1. monoclinic In2GaAlP2As2 [No. 6]: rev-vdW-DF2 mixing energy relative to Ga3AlP2As2 and In3AlP2As2 in the Pm structure 5.812 meV atom⁻¹